compound & symmetry & method & remark & energy difference ΔE with respect to the P3m1 phase [meV per atom] \\
\hline
rock-salt SiC & Fm-3m & DFT-LDA & doubtful: it includes the strain energy of another functional's geometry & 696.0 \\
SiGe & P63/mmc & DFT-LDA & doubtful: it includes the strain energy of another functional's geometry & 262.9 \\